Simulation summary

Zr₂VIn (No. 123), using the Zr₂TaIn cell parameters | DFT (LDA) | DOS near EF (about ±0.2 eV) 1.290 states/eV per atom | avg. Fermi velocity vF 2.277 10⁵ m/s | maximum spin magnetic moment on a single atom 0.001 Bohr magnetons
VWN (No. 157) | DFT (LDA) | DOS near EF (about ±0.2 eV) 0.739 states/eV per atom
Hf₂RhAg₃ (No. 99) | DFT (PBEsol) | DOS near EF (about ±0.2 eV) 0.585 states/eV per atom | c11 155.8 GPa | c12 177.0 GPa | c13 117.7 GPa | c33 232.9 GPa | c44 69.39 GPa
NbWAl (No. 63) | DFT (PBEsol) | DOS near EF (about ±0.2 eV) 0.408 states/eV per atom | Voigt–Reuss–Hill shear modulus 76.60 GPa | VRH-averaged elastic modulus E 203.8 GPa | intraband plasma frequency ωp (isotropic average) 4.556 eV | orientationally averaged ρλ figure of merit 14.62 10⁻¹⁶ Ω m² | ν_VRH 0.330
TaPdS₂ (No. 187) | DFT (r2SCAN) | DOS near EF (about ±0.2 eV) 0.548 states/eV per atom | avg. Fermi velocity vF 3.494 10⁵ m/s | intraband plasma frequency ωp (isotropic average) 3.365 eV | free-carrier plasma energy in the ab plane 3.432 eV | c-axis unscreened plasma energy 3.227 eV | orientationally averaged ρλ figure of merit 17.49 10⁻¹⁶ Ω m²
Pt3CuAl2 (P3m1) | WC | DOS near EF (about ±0.2 eV) 0.485 states/eV per atom
La4Pd2Zn2BC (I4/mmm), +1.2% uniaxial strain along [100] | r2SCAN+SOC | DOS near EF (about ±0.2 eV) 0.583 states/eV per atom | energy difference ΔE with respect to the unstrained lattice 0.562 meV/atom | tension-positive uniaxial stress 0.639 GPa
Mg₃AuN (No. 221) | TM | DOS near EF (about ±0.2 eV) 0.268 states/eV per atom
A15 Ta₃Au (No. 223), -1% (001) biaxial strain | r2SCAN+SOC | DOS near EF (about ±0.2 eV) 1.284 states/eV per atom | energy difference ΔE with respect to the unstrained lattice 5.322 meV/atom | average of the two in-plane principal stresses (tension taken as positive) -4.934 GPa
Ru2ZnP (P4/mmm) | hybrid DFT (HSE06) | DOS near EF (about ±0.2 eV) 0.250 states/eV per atom | avg. Fermi velocity vF 7.399 10⁵ m/s
In (indium metal) (No. 139), under biaxial strain of +3% in the (100) plane, other dimensions fixed | HISS | DOS near EF (about ±0.2 eV) 0.382 states/eV per atom | avg. Fermi velocity vF 17.46 10⁵ m/s
InCrO₂ (No. 166), +1.5% (112̄0) biaxial strain | HLE17 | DOS near EF (about ±0.2 eV) 0.079 states/eV per atom | maximum spin magnetic moment on a single atom 3.072 Bohr magnetons
TaSnSSe₃ (No. 156), +4.5% [112̄0]/[11̄00] shear strain | BEEF-vdW | DOS near EF (about ±0.2 eV) 0.415 states/eV per atom | energy difference ΔE with respect to the unstrained lattice 6.479 meV/atom | tangential stress 1.766 GPa
Mg₃Hf₄Zr₂ (No. 2), under 3 GPa | hybrid DFT (HSE06) | DOS near EF (about ±0.2 eV) 0.383 states/eV per atom
ScSe (scandium monoselenide) (No. 194) | DFT (PBEsol) | DOS near EF (about ±0.2 eV) 0.444 states/eV per atom
Mg₂YPd₂ (No. 139), using the Mg₂YNi₂ cell parameters | r2SCAN+SOC | DOS near EF (about ±0.2 eV) 0.454 states/eV per atom